Calculated properties

An O atom (bonded to 3 In and 1 Ga; 2.71 Å from the defect) at an O vacancy holding one H (charge -1; as H on metal; the missing O was bonded to 3 In and 1 Ga; nearest metals In at 1.6 Å, In at 1.8 Å, In at 2.2 Å, Zn at 3.5 Å and Ga at 3.6 Å) in a-InGaZnO₄ was studied in HSE06 on r2SCAN geometries (remark: such values missed their lab check; a learned potential made the glass; metals trap two of the electrons, and in HSE06 such forms are almost never as stable as charge +1), where its ¹⁷O quadrupole coupling C_Q (eQV_zz/h) equals 5.23 MHz.